r2SCAN gives ordered Sn0.375Si0.625 in P-4m2, No. 115 (remark: doubtful: it includes the strain energy of another functional's geometry) a formation energy of 0.15 eV per atom.
PET-OMAD-S (machine-learned potential) gives GaBPSb in P3m1 a formation energy of -0.03 eV per atom.
r2SCAN gives Sn2CuPd in P-3m1, No. 164 a formation energy of -0.25 eV per atom.
r2SCAN predicts that AlPt2Ta in P4/mmm, No. 123 has a formation energy of -0.84 eV per atom.